DFT results

[PBE+U] Gd₂Cu₆As₂P₃ (I4/mmm): lattice constant a = 3.870 Å, lattice constant c = 28.38 Å
[DFT-PBEsol] Zr₂TiGeO₈ (Cm): volume = 13.1 Å³ per atom
[DFT (r2SCAN)] Sr₂NiSi₂O₇ (P-42₁m): magnetic moment = 0.17 μB per atom
[r²SCAN+D3(BJ)] SnPtSe₄ (P3m1): formation energy = -0.43 eV per atom
[DFT (LDA)] TaNb2WO8 (Cmm2): formation energy = -2.73 eV per atom
[PET-OMat-S (machine-learned potential)] TlScTe₂ (R-3m): formation energy = -0.94 eV per atom
[AM05] Fe2Pt3Ni3 (P4mm), +2% uniaxial strain along [001], other dimensions held: theoretical band gap = 0.00 eV
[DFT (r2SCAN)] Zn₂SSe (R-3m), with the lattice vectors of Sn₂SSe (remark: doubtful): density of states within about 0.2 eV of the Fermi level = 0.210 states/eV per atom